Calculated properties

Sc2Sb2SeSTe4 in Imm2 was studied in PBEsol, where its formation energy equals -0.46 eV per atom. Within RPBE, trigonal Ta2VC3 in #164 (remark: doubtful: it includes the strain energy of another functional's geometry) is found to have a formation energy of -0.59 eV per atom. Within PW91, Ta6AlSiC4 in P-6m2 (remark: doubtful: it includes the strain energy of another functional's geometry) is found to have a formation energy of -0.61 eV per atom. ZrSi3C4 in Pmm2 was studied in PET-OMat-S (machine-learned potential) (remark: doubtful: it includes the strain energy of another functional's geometry), where its formation energy equals 0.57 eV per atom.